Calculated properties

the reaction MoH2Cp2* → MoH2(cyclo[CCHCHCHCH])(Cp)* + H* on Mo(110) precovered with 4.6 NH per nm² (simulation cell of 1.75 nm² in the surface plane) was studied in rev-vdW-DF2, where its r(C···H) of the scissile bond in the transition structure equals 1.53 Å, its magnitude of the imaginary vibrational wavenumber at the saddle point, slab kept rigid equals 1126 cm^-1, its Q_ads^TS (Bader, net) equals -1.71 e and its ZPE correction to the forward barrier equals -0.17 eV. the reaction Ru(Me-amd)* → Ru(CH3NC(CH3)NCH2)* + H* on Ru(10-11) (Me-amd: N,N'-dimethylacetamidinate) was studied in rev-vdW-DF2, where its r(C···H) of the scissile bond in the transition structure equals 1.45 Å, its magnitude of the imaginary vibrational wavenumber at the saddle point, slab kept rigid equals 886 cm^-1, its Q_ads^TS (Bader, net) equals -0.31 e and its ZPE correction to the forward barrier equals -0.14 eV. CH2CH2OH* → CH2CHOH* + H* on Ir(111) was studied in rev-vdW-DF2, where its r(C···H) of the scissile bond in the transition structure equals 1.67 Å, its magnitude of the imaginary vibrational wavenumber at the saddle point, slab kept rigid equals 516 cm^-1, its Q_ads^TS (Bader, net) equals 0.13 e and its ZPE correction to the forward barrier equals -0.19 eV. Within rev-vdW-DF2, *(CH3)3CNH2 → *CH3C(CH2)(CH3)NH2 + *H on NH*-precovered Rh(111), 7.9 NH* nm⁻² (simulation cell of 1.01 nm² in the surface plane) (remark: the layer rearranges into a higher form than its reference, and a lower one may exist) is found to have a r(C···H) of the scissile bond in the transition structure of 1.53 Å, a magnitude of the imaginary vibrational wavenumber at the saddle point, slab kept rigid of 903 cm^-1, a Q_ads^TS (Bader, net) of -0.01 e and a ZPE correction to the forward barrier of -0.16 eV.